Calculated properties

Si: silicon with 1 C, 2 O and 2 H added, structure f24a30 by PBEsol → ΔE vs. initial structure -6.72 eV